Task: estimate the r²SCAN result for Sb substituting for Si at the coincidence interface of C54 TiSi2(001) with Si-terminated 3C-SiC(111) (most stable site, one solute atom per 0.59 nm², matched at 3:7 surface cells, rotated by 10.7°, SiC strained by 1.6% and 1%, with a the shortest axis and c the longest) (remark: an idealized interface, with no sites tried inside the SiC).
Answer: d_min(Sb-Si) at the Sb solute 2.53 Å, d_min(Sb-Ti) at the Sb solute 2.67 Å, d_min(Sb-C) at the Sb solute 3.15 Å, QTAIM charge of the Sb solute -0.63 e, local magnetic moment of the Sb solute from Hirshfeld analysis 0.00 Bohr magnetons and antimony solute atomic volume from Voronoi analysis 16.8 Å^3

Q: What does r²SCAN+rVV10 give for wurtzite-type AlN with indium substituted on 16.7% of the cation sites ((0001) film, +1% biaxial strain, one Al40In8N48 SQS, lowest-barrier unconstrained switching path found, 48 f.u.) (remark: not checked against measurements)?
A: The switching barrier Eb is 92.3 meV per formula unit.

Task: estimate the ωB97M-V//PBE0-D3(BJ) result for the gas-phase reaction PF5 → PF4 + F.
Answer: bond dissociation enthalpy at 298 K 541.9 kJ/mol, Gibbs free energy change of the reaction at 298 K and 1 bar 494 kJ/mol, Gibbs free energy change of the reaction at 500 K and 1 bar 461 kJ/mol and Gibbs free energy change of the reaction at 700 K and 1 bar 428 kJ/mol

Task: estimate the PBE0-D3(BJ)//ωB97X-D3(BJ) result for the insertion reaction Al(CH3)2Cl + SiCl2 → Al(SiCl3)(CH3)2 in the gas phase.
Answer: ΔH of reaction at 298 K -90.8 kJ/mol

Task: estimate the r²SCAN result for an O atom (bonded to 1 In and 3 Zn; 3.66 Å from the defect) at an O vacancy holding two H (charge +2; as one H on metal and a hydroxyl; the missing O was bonded to 3 In and 1 Zn; nearest metals Zn at 1.9 Å, In at 2.0 Å, In at 2.3 Å, In at 2.9 Å and Zn at 3.7 Å) in a-In–Ga–Zn–O with cation ratio In:Ga:Zn = 1:1:2 (remark: such values missed their lab check; a learned potential made the glass).
Answer: ¹⁷O QCC (C_Q) 1.87 MHz and quadrupolar asymmetry parameter ηQ 0.14

Task: estimate the ωB97X-D3(BJ) result for the reactant complex of the gas-phase reaction Ru(C2H5)Cp(CO)2 + C6H5OH → Ru(OC6H5)(C2H5)(CO)2 + CpH (singlet; second reactant: a molecular model of a phenolic hydroxyl; surface modeled: an oxidised carbon mask, or a resist).
Answer: r_H–C (bond formed during the reaction) 4.00 Å and H-C Mayer bond order (bond formed by the reaction) 0.00

Task: estimate the r²SCAN result for Ta in Im-3m (in shear on (123) along [11-1], other stresses relaxed) (remark: this method missed its lab check; the functionals may not fail in the same way).
Answer: theoretical shear strength at the first true-stress peak 4.78 GPa and τ_ideal/G 0.085

Q: What does rev-vdW-DF2 give for Cu in place of one Mo atom 1.1 Å below the Si-terminated tetragonal MoSi2(112) surface (remark: this method missed its lab check on pure metals; metastable, as a structure with a displaced host atom lies lower)?
A: The E_sub (Cu replacing Mo, solid Cu and Mo as references) is 2.28 eV and the seg. energy (ref. like site at depth 5.0 Å, negative favors this site) is -0.57 eV.

Q: What does LAK on r²SCAN geometries give for an In atom (with a share of the trapped electrons; neighbours O at 2.15, 2.21 and 2.26 Å; nearest metal Zn at 3.05 Å; 1.56 Å from the defect) at an O vacancy (charge 0; the missing O was bonded to 2 In and 1 Zn; nearest metals In at 1.6 Å, In at 1.9 Å, Zn at 3.4 Å, Zn at 3.4 Å and Zn at 3.5 Å) in amorphous InGaZnO4 of low density (5.53 g/cm³) (remark: such values missed their lab check, which had only other elements; a learned potential made the glass)?
A: The C_Q(¹¹⁵In) is -336 MHz and the quadrupolar asymmetry parameter ηQ is 0.29.

Task: estimate the r²SCAN+rVV10 result for Ga-doped, O-deficient tetragonal ZrO2 (P42/nmc) with Ga on 12.5% of cation sites and compensating vacancies on 3.12% of O sites (epitaxial constraint: polar phase (001), biaxial strain 0%, orientation of lowest energy for this phase, 1 SQS, Zr28Ga4O62) (remark: the tetragonal cell is distorted, and is tetragonal only on average).
Answer: average Bader charge of Ga 1.97 e, average Bader charge of Zr 2.69 e and average Bader charge of O -1.34 e

Task: estimate the harmonic transition-state theory on rev-vdW-DF2 result for the reaction Al(CH3CH(CH2)CH3)3Cl* → Al(CH3CH(CH2)CH3)2Cl* + CH3CH(CH2)CH3* on Al-terminated γ-TiAl(110) (remark: this method missed its lab check on barriers; only an estimate, as no saddle converged).
Answer: base-10 logarithm of the forward reaction rate constant in s⁻¹ at 200 °C 9.1, base-10 logarithm of the forward reaction rate constant in s⁻¹ at 300 °C 9.8, base-10 logarithm of the forward reaction rate constant in s⁻¹ at 400 °C 10.3 and log10 of the site-normalized backward rate constant in s⁻¹ at unit coverages, 300 °C 6.6

Task: estimate the r²SCAN+rVV10 result for the band of the Si-O stretch of OH bonded to Si (mixed with the bend of OH bonded to Si; motion of the slab's own bonds; 5 modes per cell) at the reacting site before the step O-H* + HfBr4 → O-HfBr3* + HBr on α-cristobalite SiO2(101) with 4.9 single silanols per nm² (1.6 nm² cell) (remark: such values missed their lab check in r2SCAN+rVV10).
Answer: ν̃_harm of the band's lowest-wavenumber component 889 cm-1, maximum harmonic wavenumber among the band's modes 953 cm-1, harmonic infrared absorption frequency for surface-normal polarisation 925 cm-1 and harmonic wavenumber ν̃ probed by an in-plane electric field 911 cm-1